Computed values

Crystal, Case, Theory, Remark, Result
α-quartz germanium oxide, "vacant O site adjacent to a Hf dopant on a Ge site, charge +1, spin 1/2, about C1 symmetry, nucleus: O with 2 Ge at 1.73 to 1.77 Å, 1.77 Å from the atom with the most spin", r2SCAN on HSE06 geometries, this charge is never the stable one, quadrupole coupling eQVzz/h of ¹⁷O -7.78 MHz; net spin on the atom (in its Voronoi cell) 0.080 electrons
α-cristobalite SiO2(101) with 4.9 single silanols per nm², "reaction O-Si(SiCl3)Cl2* + NH3 → O-SiCl2(NH2)* + SiHCl3 (co-reactant's ligand exchange; following O-H* + Si2Cl6 → O-Si(SiCl3)Cl2* + HCl; the grafted Si is bonded to one O of the surface; SiCl3 = trichlorosilyl), 1.63 nm² cell", HSE06-D3(BJ)//r2SCAN+rVV10 with a CCSD(T) cluster correction, r2SCAN+rVV10 missed its lab check on barriers, activation barrier (from the adsorbed state) 1.15 eV; transition-state energy (relative to the separated reactants) 0.58 eV; reverse barrier (from the adsorbed products) 1.69 eV
solid-state CdBr2, "layered structure, space group R-3m, 1 formula unit per primitive cell", r2SCAN+rVV10//rev-vdW-DF2, "the same calculation in rev-vdW-DF2 missed its lab check on differences between like compounds; melting and decomposition are ignored; the volume may be wrong, to judge by measurements", log10 of the vapor pressure in Pa (25 °C) -17.2; log10 of the vapor pressure in Pa (350 °C) -1.2; log10 of the vapor pressure in Pa (400 °C) -0.1; log10 of the vapor pressure in Pa (450 °C) 0.8; sublimation temperature at a vapor pressure of 1 Torr 810 K
a-In–Ga–Zn–O with cation ratio In:Ga:Zn = 2:1:3, O atom (of those within 4 Å) whose 1s level changes most at an O vacancy holding two H (charge 0), r²SCAN, such values missed their lab check; a learned potential made the glass, size of the quadrupole coupling C_Q of ¹⁷O (mean over 7 sites) 3.04 MHz; size of the quadrupole coupling C_Q of ¹⁷O (lowest of 7 sites) 1.27 MHz; size of the quadrupole coupling C_Q of ¹⁷O (highest of 7 sites) 4.25 MHz; scatter (1σ) of the size of the quadrupole coupling C_Q of ¹⁷O (over 7 sites) 0.99 MHz
a free-standing (010) film of 6 cation layers cut from polar orthorhombic (Pca21) HfO2, "polar axis c, 2×1 cell, bare, doped with 1 Si for Hf per 53 Å² cell, dopants in the second cation layer at the face with the higher vacuum level before doping", LDA on r2SCAN+rVV10 geometries, the same calculation in r2SCAN+rVV10 missed its lab check, segregation energy from the film's middle (negative if favorable) -0.551 eV per Si
m-hafnium dioxide, "S dopant on an O site adjacent to a Mg dopant on a Hf site, charge +1, spin 1/2, on the O site with 3 Hf at a mean 2.08 Å, about C1 symmetry, nucleus: Mg with 6 O at 2.00 to 2.47 Å and 1 S at 2.43 Å, part of the defect, 2.43 Å from the atom with the most spin", PBEsol on HSE06 geometries, "this charge is never the stable one; the sign means little, as η is near 1", quadrupole coupling eQVzz/h of ²⁵Mg -7.46 MHz
hydroxylated anatase TiO2(001) at a terminal OH coverage of 4.7 nm⁻², "surface Ti atom (bonded to 6 O; 1.5 Å below the adsorbate-free surface's top heavy atom) beside intact adsorbed EtCOOH, adsorption density 0.78 nm⁻²", r2SCAN ΔSCF on r2SCAN+rVV10 geometries, "the real surface's full reconstruction is left out; its calibration, in a metal, may not carry over; less sure for a transition metal in a compound", "core-level Ti 2p3/2 binding energy (from the vacuum level of the adsorbate-free surface, calibrated to one measured line) 463.08 eV"
interstitial hydrogen near the interface between HfSiO4 and Si(001), "0.2 Å into the amorphous HfSiO4 from interface 1, the upper (001) face of Si against HfSiO4, bonded to 1 Hf + 1 Si at charge +1, bonded to 1 Si at charge -1", HISS, one site in one model; one charge is only metastable; includes a wider rearrangement of the stack; its rebonding leaves an atom further out short of a bond; not converged with the cell's size; the same calculation in HSE06 missed its lab check, transition level above valence band of Si (+1/0) 2.38 eV